Computed values

Formula	Functional	Remark	Breaking Si-H bond distance at the TS [Å]	Imaginary frequency of the transition state (magnitude, rigid slab) [cm^-1]	q_ads(TS), net Bader charge [e]	ΔE_ZPE‡ for the forward reaction [eV]
reaction [CH3][N]1[SiH]2[N]([CH3])[C]12[CH3]* → [CH3][N]1[Si]2[N]([CH3])[C]12[CH3]* + H* on Ni/Si-terminated NiSi(010) (axes b < a < c)	rev-vdW-DF2	it probably has a faster way to split	2.02	320	0.16	-0.07